Q: What does LDA give for ordered NaSe0.5S0.5 [P63mc]?
A: The V/N is 21.8 Å^3/atom.

Task: estimate the MACE-MPA-0 (machine-learned potential) result for Fe2Co4Pd [R3m].
Answer: V/N 12.1 Å^3/atom

Task: estimate the r2SCAN result for TaW3Se8 [P-6m2].
Answer: density of states N(E) averaged over approximately E_F ± 0.4 eV 0.205 states/eV per atom

Q: What does HSE06 give for AgCd2AlSe4 [Amm2] (remark: doubtful: it includes the strain energy of another functional's geometry)?
A: The energy per atom referenced to the I-42m atomic arrangement is 94.16 meV atom⁻¹.